With r2SCAN+rVV10, we obtain for the W adatom on freestanding monolayer 2H-WS2 under 4% biaxial tensile strain (remark: a further charge may be stable) a stable defect charge q (EF = midgap) of 0.00 e.

Calculations on intralayer interstitial Ru in free-standing monolayer MoS2 (2H phase) with r2SCAN+rVV10 yield a stable defect charge q (EF = midgap) of 0.00 e.